DFT results

We ran MACE-MPA-0 (machine-learned potential) on HfZrIr2Co2Cd2 (P-4m2) (on the lattice of HfZrIr2Co2In2) and found that its isotropic shear modulus μ (Hill approximation) is 46.90 GPa, its Young's modulus (Voigt–Reuss–Hill average) is 128.0 GPa, its c$_{11}$ is 249.4 GPa, its c$_{12}$ is 74.24 GPa, its c$_{13}$ is 146.4 GPa and its c$_{33}$ is 180.0 GPa.

We ran SOGGA on Ti3V2Hf3 (Immm) (remark: doubtful: it includes the strain energy of another functional's geometry) and found that its E$_{f}$ is 0.17 eV/atom.

When ordered PtS$_{0.2}$Se$_{0.8}$Te (P3m1) ((0001) biaxial strain, ε$_{∥}$ = +1%, ε$_{⊥}$ = 0) is calculated with rSCAN, the electronic density of states near the Fermi level (within about 0.4 eV) is 0.346 states/eV per atom.

When orthorhombic perovskite GaNdO$_{3}$ ((001) biaxial strain, ε = +2%) is calculated with PBEsol, the net spin moment is 0.60 μB per atom.

When ZrMnAuS$_{4}$ (Imma) is calculated with PBEsol, the E$_{f}$ is -0.85 eV/atom.

We ran PET-MAD-S 1.6 (machine-learned potential) on AuRuSc$_{2}$ (Fm$\bar{3}$m) (at the lattice parameters of Sc$_{2}$RuPd) and found that its isotropic shear modulus μ (Hill approximation) is 40.21 GPa, its Young's modulus (Voigt–Reuss–Hill average) is 111.2 GPa, its c$_{11}$ is 185.0 GPa, its c$_{12}$ is 144.1 GPa, its c$_{44}$ is 63.02 GPa and its Poisson's ratio from the Hill-averaged bulk and shear moduli is 0.383.

When LiMgRbTe$_{2}$ (I$\bar{4}$m2) is calculated with PBEsol, the c$_{33}$ is 31.82 GPa, the c$_{44}$ is 6.97 GPa, the Poisson's ratio from the Hill-averaged bulk and shear moduli is 0.272, the v$_{L}$ (polycrystal) is 2.917 km/s, the isotropic aggregate V$_{S}$ is 1.633 km/s and the Debye temperature from elastic wave velocities is 171.9 K.

When C$_{2}$Cl$_{3}$N (P2$_{1}$/c) (P = 1.5 GPa) is calculated with HSE06+D3(BJ), the theoretical minimum direct band gap is 5.883 eV.

When MnGaLi$_{2}$Se$_{4}$ (P2/m) (alternating spin-up and spin-down (001) planes) is calculated with LDA, the net spin moment is 0.00 μB per atom.

When WZr$_{2}$Si$_{2}$ (P4/mbm) is calculated with rev-vdW-DF2, the electronic density of states near the Fermi level (within about 0.2 eV) is 0.342 states/eV per atom.

When NbAg2 (Immm) is calculated with HSE06 (remark: doubtful: it includes the strain energy of another functional's geometry), the E$_{f}$ is 0.37 eV/atom.

When D022 Al$_{3}$Nb (I4/mmm) is calculated with r²SCAN, the V/N is 15.8 Å3/atom.

When CdAg$_{2}$GeSe$_{2}$Te$_{2}$ (Fmm2) is calculated with SCAN (remark: doubtful: it includes the strain energy of another functional's geometry), the E$_{f}$ is -0.23 eV/atom.

When Ni$_{3}$CuSr$_{2}$P$_{4}$ (P$\bar{4}$m2) is calculated with WC, the electronic density of states near the Fermi level (within about 0.2 eV) is 0.465 states/eV per atom.

We ran PET-OMat-S (machine-learned potential) on Ru$_{2}$FeNb$_{3}$Ti$_{6}$ (Cmmm) and found that its compression modulus is 158 GPa.

We ran PBEsol on CdLi$_{2}$SiS$_{4}$ (I$\bar{4}$2m) and found that its V/N is 20.1 Å3/atom.

We ran MACE-MPA-0 (machine-learned potential) on CrV$_{2}$TiN$_{4}$ (Imma) (Imma configuration, 46% heteroatomic pairs) and found that its energy relative to the P2/m ordering is 0.053 meV atom⁻¹.

When Sc$_{2}$CdSiO$_{6}$ (R3) is calculated with r²SCAN, the m$_{e}$* is 0.63 m₀.

We ran HSE06 on Al$_{2}$GaB$_{2}$Sb$_{5}$ (R3m) and found that its theoretical minimum direct band gap is 0.169 eV.

When HfS5 (Cmcm) is calculated with rev-vdW-DF2 (remark: doubtful), the reflectivity at 589 nm is 37.91 % and the k at 589 nm is 1.678.

We ran TASK on CdMg$_{2}$Br$_{6}$ (C2/m) (remark: doubtful) and found that its hole conductivity effective mass (directional harmonic mean) is 2.904 m₀.

When La3Ni2S6 (I4/mmm) (+2.4% biaxial strain in the (001) plane) is calculated with HSE06 (remark: doubtful: this method may have relaxed the cell to another structure than the given one), the electronic density of states near the Fermi level (within about 0.4 eV) is 0.175 states/eV per atom.

When CrTa$_{2}$ (I4/mmm) is calculated with r2SCAN+rVV10, the electronic density of states near the Fermi level (within about 0.2 eV) is 1.108 states/eV per atom and the mean Fermi velocity ⟨v$_{F}$⟩ is 3.850 10⁵ m/s.

We ran r2SCANh on NOCl (Pnma) (P = 1 GPa) and found that its theoretical minimum direct band gap is 2.804 eV.

We ran r2SCAN+D3(BJ) on C$_{3}$H$_{5}$N$_{5}$ (P2$_{1}$/c) (P = 1 GPa) and found that its lowest zone-centre optic mode frequency (negative when imaginary) is 36.79 cm⁻¹.

When Ir$_{2}$PdSi$_{2}$ (P$\bar{3}$m1) is calculated with r²SCAN (remark: without LO-TO splitting), the highest Γ-point phonon frequency is 361 cm⁻¹.

We ran r²SCAN on Ni$_{7}$LaO$_{12}$ (Im$\bar{3}$) (P = 9 GPa) and found that its highest spin magnetic moment among all atomic sites is 0.947 μ_B.

We ran r2SCAN+D3(BJ) on GaInO$_{3}$ (Cmc2$_{1}$) ((010) biaxial strain, ε$_{∥}$ = +2%, ε$_{⊥}$ = 0) and found that its hole conductivity effective mass (directional harmonic mean) is 1.597 m₀, its strain energy E$_{s}$ is 8.645 meV atom⁻¹ and its mean in-plane stress σ$_{∥}$ (positive = tensile) is 5.881 GPa.

We ran rev-vdW-DF2 on C$_{2}$H$_{6}$N$_{4}$Se$_{2}$ (P2$_{1}$/c) and found that its m$_{e}$* is 2.88 m₀.

We ran MN15-L on CsCl-type CoSi (alternating spin-up and spin-down (110) planes) and found that its theoretical energy band gap is 0.00 eV.

We ran MACE-MPA-0 (machine-learned potential) on NiCoFe$_{8}$Mn$_{4}$ (C2) and found that its V/N is 11.1 Å3/atom.

When La3Pt2O7 (I4/mmm) (on the lattice of La3Ni2O7) is calculated with r2SCAN+rVV10, the electronic density of states near the Fermi level (within about 0.4 eV) is 0.131 states/eV per atom.